Computed values

Ge3C [R3m], (11-20) surface, 5.5 Å film | DFT-PBE | total DOS at the Fermi energy 0.514 states/eV per atom